DFT results

zirconium pentatelluride (No. 63) was studied in HSE06 with spin-orbit coupling, where its HSE06+SOC band gap equals 0.00 eV, its E_inv (HSE06, negative for inverted bands) equals -0.58 eV and its HSE06 topologically non-trivial gap equals 0.00 eV.